1. NH₂ adsorbed on Ru(0001) precovered with hexafluoroacetylacetonate at 1.3 per nm², 1.59 nm² cell, hfac: hexafluoroacetylacetonate: RPBE//rev-vdW-DF2 (remark: the same calculation in rev-vdW-DF2 missed its lab check on clean surfaces; the clean surface's cell may differ in width) adsorption energy relative to that on the clean surface (positive = destabilized) 0.05 eV